According to PBEsol, RbNa₂AgO₂ (space group No. 58) (on the lattice of RbNa2AuO2) has a lowest optical phonon frequency at Γ (imaginary shown as negative) of 42.25 cm-1.